PBE+D3(BJ) run on Sn2S3Se (Cm), +1.5% biaxial strain in the (100) plane finished: strain energy = 4.286 meV per atom, mean biaxial stress (tension positive) = 1.911 GPa
MACE-MPA-0 (machine-learned potential) run on BaPbHf2O6 (P4/mmm, no. 123), +2.25% (110) biaxial strain, out-of-plane dimension fixed finished: strain energy = 17.05 meV per atom, mean biaxial stress (tension positive) = 7.846 GPa
PET-OMAD-S (machine-learned potential) run on TiO2 (P3221), +1.2% biaxial strain in the (11-20) plane finished: strain energy = 1.467 meV per atom, mean biaxial stress (tension positive) = 1.029 GPa
PET-OMAD-S (machine-learned potential) run on Ti2HfCN2 (P3m1, no. 156), +3% [0001] uniaxial strain, lateral dimensions fixed finished: strain energy = 11.98 meV per atom, uniaxial normal stress (compression negative) = 12.32 GPa
PET-OMAD-S (machine-learned potential) run on Na3NbO8 (I-42m, no. 121), +2% (001) biaxial strain, out-of-plane dimension fixed finished: strain energy = 4.052 meV per atom, mean biaxial stress (tension positive) = 2.459 GPa
GFN1-xTB (tight binding) run on PdNi3Si4 (Pm, no. 6), ε_[100] = +0.5%, uniaxial (remark: doubtful: it relaxed to a cell whose proportions differ from the given one's by over 8%) finished: strain energy = 0.028 meV per atom, uniaxial normal stress (compression negative) = 0.446 GPa
PBEsol run on KNaBi2Hf4O12 (Pmm2, no. 25), biaxial ε∥ = -1%, (100) plane (remark: doubtful) finished: strain energy = 2.533 meV per atom
MACE-MPA-0 (machine-learned potential) run on Sr3ZrHf2O9 (P4/mmm, no. 123), biaxial ε∥ = -1.5%, (110) plane finished: strain energy = 6.518 meV per atom, mean biaxial stress (tension positive) = -4.949 GPa
PBEsol run on GaAlAsSb (R3m, no. 160), [1-100], [11-20] shear strain component = +4.5% finished: strain energy = 6.223 meV per atom, shearing stress (τ) = 1.724 GPa
PBE+D4 run on wurtzite CuCl, ε_[11-20] = -1%, uniaxial finished: strain energy = 1.481 meV per atom, uniaxial normal stress (compression negative) = -0.522 GPa
PET-OMat-S (machine-learned potential) run on Hf2Ti3N5 (R-3m, no. 166), ε_[0001] = +2.4%, uniaxial finished: strain energy = 6.090 meV per atom, uniaxial normal stress (compression negative) = 7.762 GPa
SevenNet-0 (machine-learned potential) run on NbWV2O8 (Cmm2, no. 35), biaxial ε∥ = +1.2%, (100) plane (remark: doubtful: it relaxed to a cell whose proportions differ from the given one's by over 8%) finished: strain energy = 4.286 meV per atom, mean biaxial stress (tension positive) = 4.841 GPa